Task: estimate the DFT (r2SCAN) result for a neutral Ga interstitial in Y4PtGa3 in Cm (32-atom cell) (remark: doubtful: the result may have an error that comes from the set-up or the analysis).
Answer: greatest distance moved by any host atom 2.888 Å

Q: What does DFT (r2SCAN) give for a neutral P-on-Cu antisite in orthorhombic K2CuP in Cmcm (32-atom supercell)?
A: The greatest distance moved by any host atom is 0.454 Å.

Task: estimate the DFT (r2SCAN) result for a neutral Cu interstitial in K2CdSn in Cmcm (32-atom cell).
Answer: greatest distance moved by any host atom 0.266 Å

Task: estimate the DFT (r2SCAN) result for a neutral O interstitial defect in trigonal HfZr3Sb2As2 in P3m1 (32-atom supercell).
Answer: greatest distance moved by any host atom 0.709 Å

Task: estimate the DFT (r2SCAN) result for a neutral In-on-S antisite (site 4 of 4) in Nb6InS8 in P3 (30-atom cell) (remark: doubtful: a reported test of magnetic order or of stability may not show what is said of it).
Answer: greatest distance moved by any host atom 0.844 Å

Q: What does DFT (r2SCAN) give for a neutral H interstitial in Y6ScGaN8 in R-3m (48-atom cell)?
A: The greatest distance moved by any host atom is 0.174 Å.

Task: estimate the DFT (r2SCAN) result for a neutral O interstitial defect in hexagonal AgCu6In in P-6m2 (24-atom supercell).
Answer: greatest distance moved by any host atom 0.210 Å

Task: estimate the DFT (r2SCAN) result for the neutral N self-interstitial in triclinic HfZr3V2N6 in P-1 (24-atom supercell).
Answer: greatest distance moved by any host atom 0.432 Å

Task: estimate the DFT (r2SCAN) result for a neutral O interstitial defect in orthorhombic Sc5AlN6 in Pmmm (48-atom supercell).
Answer: greatest distance moved by any host atom 0.611 Å

Task: estimate the DFT (r2SCAN) result for the neutral Cl self-interstitial in rhombohedral K2TlSbCl6 in R3 (30-atom supercell).
Answer: greatest distance moved by any host atom 1.967 Å

Q: What does DFT (r2SCAN) give for the neutral I self-interstitial in orthorhombic TiI2O7 in Cmc2_1 (40-atom supercell) (remark: doubtful: the cells may differ in a second way, such as a distortion that only some of them made, so their differences needn't come from the stated change)?
A: The greatest distance moved by any host atom is 0.591 Å.

Task: estimate the DFT (r2SCAN) result for the neutral Si self-interstitial in tetragonal Ge4SiC in I-4m2 (30-atom supercell).
Answer: greatest distance moved by any host atom 1.680 Å

Task: estimate the r²SCAN+D3(BJ) result for the neutral Ti self-interstitial in trigonal TiPt4S4Se6 in P3m1 (45-atom supercell).
Answer: greatest distance moved by any host atom 0.210 Å

Q: What does DFT (r2SCAN) give for a neutral Li interstitial in Sr2MgS3 in P-3m1 (24-atom cell)?
A: The greatest distance moved by any host atom is 0.246 Å.

Q: What does hybrid DFT (HSE06) give for the neutral S self-interstitial in monoclinic Zn6S2SeTe3 in Cm (36-atom supercell)?
A: The greatest distance moved by any host atom is 1.055 Å.

Q: What does DFT (r2SCAN) give for a neutral F interstitial in AgF in P63/mmc (36-atom cell)?
A: The greatest distance moved by any host atom is 0.418 Å.

Task: estimate the DFT (r2SCAN) result for a neutral N interstitial defect in trigonal Hf3CrAl2C2 in P3m1 (32-atom supercell).
Answer: greatest distance moved by any host atom 0.148 Å

Q: What does DFT (PBEsol) give for a neutral H interstitial defect in monoclinic UFe4Al8 in C2/m (26-atom supercell)?
A: The greatest distance moved by any host atom is 0.083 Å.

Task: estimate the DFT (r2SCAN) result for the neutral Hf self-interstitial in trigonal HfPt2O6 in P-31m (27-atom supercell).
Answer: greatest distance moved by any host atom 1.198 Å

Task: estimate the DFT (r2SCAN) result for a neutral Ta interstitial in VTaO4 in P2/c (24-atom cell) (remark: doubtful).
Answer: greatest distance moved by any host atom 2.708 Å

Q: What does DFT (r2SCAN) give for a neutral Li interstitial defect in inverse spinel NiAl2O4 in Imma (28-atom supercell)?
A: The greatest distance moved by any host atom is 1.252 Å.

Q: What does r²SCAN+rVV10 give for a neutral Li interstitial in SnGe3S2Se2 in Cm (32-atom cell)?
A: The greatest distance moved by any host atom is 0.343 Å.

Task: estimate the DFT (r2SCAN) result for a neutral missing B atom (site 3 of 6) in trigonal B3N2As in P3m1 (48-atom supercell).
Answer: greatest distance moved by any host atom 0.141 Å

Q: What does DFT (r2SCAN) give for the neutral Se self-interstitial in monoclinic Sc8Se3S4 in C2/m (30-atom supercell)?
A: The greatest distance moved by any host atom is 0.040 Å.